DFT results

We ran OFR2 on Mg2AsP3 (C2) and found that its conduction-band effective mass is 0.20 m0. When Na2AgAuF8 (Fmmm) is calculated with r2SCAN, the static ε_r is 5.0. When rhombohedral MnSc2O (R3m) is calculated with SevenNet-l3i5 (machine-learned potential) (remark: doubtful: it relaxed to a cell whose proportions differ from the given one's by over 8%; without LO-TO splitting), the highest-frequency Γ mode without LO–TO splitting is 349 cm⁻¹. When tetragonal Mn3Pd2 (P4/mmm) is calculated with PET-OMat-S (machine-learned potential) (remark: not the ground state; without LO-TO splitting), the highest-frequency Γ mode without LO–TO splitting is 231 cm⁻¹. When rhombohedral Hf2WAl3 (R-3m) (+1.5% uniaxial strain along [0001]) is calculated with HSE06 (remark: without LO-TO splitting), the highest-frequency Γ mode without LO–TO splitting is 491 cm⁻¹. We ran HSEsol on cubic KTaO3 and found that its lowest zone-centre optic mode frequency (negative when imaginary) is 81.44 cm⁻¹. When monoclinic Be2Cd2ZnHgS6 (Cm) (+1.5% shear strain between [100] and [010]) is calculated with PBEsol (remark: doubtful), the static ε_r is 10.8. We ran PBEsol on trigonal BeHg7SSe7 (P3m1) and found that its E_form is -0.22 eV/atom. When trigonal TaWMo2N4 (P-3m1) is calculated with PBEsol+DMFT, the largest screened d-shell local moment in the paramagnetic phase is 0.064 μ_B, the maximum instantaneous local moment of a d shell is 1.675 μ_B and the quasiparticle mass enhancement 1/Z is 1.051. When SrCaTi2O6 (R3) is calculated with r2SCAN, the ⟨ε_∞⟩ is 4.342, the mean long-wavelength refractive index is 2.084 and the birefringence (n_e − n_o) is -0.217. When Ba3SnS4 (Pmm2) (at 6 GPa) is calculated with r2SCAN+SOC, the volume is 27.0 A^3/atom. When rhombohedral Zr3TiSe8 (R-3m) is calculated with HISS+SOC, the theoretical E_g is 0.71 eV. We ran r2SCAN on trigonal B3P2Sb (P3m1) (-1% biaxial strain in the (0001) plane) and found that its strain energy is 3.310 meV atom⁻¹ and its avg. in-plane stress (+ = tension) is -3.800 GPa. We ran SevenNet-l3i5 (machine-learned potential) on monoclinic BiVO4 (C2/m) (on the lattice of InVO4) (remark: without LO-TO splitting) and found that its highest-frequency Γ mode without LO–TO splitting is 925 cm⁻¹. When unstrained BiVO4 (C2/c) is measured, the highest zone-centre phonon is 820 cm⁻¹ (powder, symmetric V-O stretching, Raman-active modes only, Raman spectroscopy). We ran AM05 on LiCa2AgF6 (R3) and found that its volume is 14.3 A^3/atom. We ran rev-vdW-DF2 on NbSe2H (R3m) and found that its stiffness matrix element C13 is 12.24 GPa, its stiffness matrix element C33 is 43.12 GPa, its stiffness matrix element C44 is 12.93 GPa and its polycrystalline Poisson's ratio ν (Hill average) is 0.238.